Computed values

When CePt2Ge2 in P4/nmm is calculated with r2SCAN, the average QTAIM atomic volume of Ce is 20.3 Å3, the average QTAIM atomic volume of Pt is 22.5 Å3 and the average QTAIM atomic volume of Ge is 15.2 Å3.
When CrCoIr2 in Cmcm is calculated with r2SCAN, the average QTAIM atomic volume of Cr is 9.1 Å3, the average QTAIM atomic volume of Co is 9.9 Å3 and the average QTAIM atomic volume of Ir is 16.7 Å3.
When ordered Sr0.75Ca0.25Ir2 in R3m is calculated with r2SCAN, the average QTAIM atomic volume of Sr is 15.7 Å3, the average QTAIM atomic volume of Ca is 12.3 Å3 and the average QTAIM atomic volume of Ir is 20.7 Å3.
When Ti3Ni3GeSi2 in P-62m is calculated with r2SCAN, the average QTAIM atomic volume of Ti is 9.9 Å3, the average QTAIM atomic volume of Ni is 13.5 Å3, the average QTAIM atomic volume of Ge is 16.1 Å3 and the average QTAIM atomic volume of Si is 16.4 Å3.
We ran r2SCAN on Co2NiAl4 in R-3m and found that its average QTAIM atomic volume of Co is 23.6 Å3, its average QTAIM atomic volume of Ni is 15.4 Å3 and its average QTAIM atomic volume of Al is 6.6 Å3.
We ran r2SCAN on Tl2CaCdF6 in P4/mmm and found that its average QTAIM atomic volume of Tl is 29.0 Å3, its average QTAIM atomic volume of Ca is 11.1 Å3, its average QTAIM atomic volume of Cd is 13.5 Å3 and its average QTAIM atomic volume of F is 15.1 Å3.
We ran r2SCAN on La2Mg3Ag in Pmm2 and found that its average QTAIM atomic volume of La is 29.6 Å3, its average QTAIM atomic volume of Mg is 20.8 Å3 and its average QTAIM atomic volume of Ag is 35.5 Å3.
We ran r2SCAN on NiSc7Cl12 in R-3 and found that its average QTAIM atomic volume of Ni is 26.2 Å3, its average QTAIM atomic volume of Sc is 11.1 Å3 and its average QTAIM atomic volume of Cl is 29.6 Å3.